Computed values

Crystal & Symmetry & Case & Method & Strain energy [meV/atom] & Axial stress under uniaxial loading (tensile positive) [GPa] \\
\hline
ordered PbS$_{0.4}$Se$_{0.6}$ & No. 166 & uniaxially strained by +1.5% along [11$\bar{2}$0], zero transverse strain & LDA & 1.882 & 1.527 \\
gallium aluminum nitride Ga$_{2}$AlN$_{3}$ & No. 156 & +2.4% [0001] uniaxial strain & LDA & 7.531 & 9.207 \\